DFT results

At the HSE06 level, O interstitial near SiO2 on polar-face 4H-SiC (0.3 Å from interface 1 into the 4H-SiC, Si-face (0001) 4H-SiC in contact with SiO2, 1×C + 1×Si bonds for Q = 0, 4×Si bonds for Q = -2) (remark: one site in one model; shallow levels aren't counted) shows a stable charge across the gap of 4H-SiC of 0.00 e.